DFT results

[r2SCAN+rVV10] adsorbate-free Mo(110), F atom (bonded to 3 Mo of the surface) of adsorbed atomic F, coverage 0.89 per nm²: minimum adsorbate–substrate bond length d(F–Mo) = 2.13 Å, longest F–Mo(surf) bond length = 2.29 Å, height along the surface normal, measured from the adsorbate-free slab's topmost heavy atom = 1.5 Å